MACE-MPA-0+D3(BJ) (machine-learned potential) gives InGaTeS (space group R3m) (remark: doubtful: the cell and its end members may not have kept one structure) a mixing energy relative to InGaS2 and InGaTe2 in the R3m structure of 68.25 meV per atom. MACE-MPA-0+D3(BJ) (machine-learned potential) predicts that In2Ga2TeS3 (space group R3m) (remark: doubtful: the cell and its end members may not have kept one structure) has a mixing energy relative to InGaS2 and InGaTe2 in the R3m structure of 40.56 meV per atom.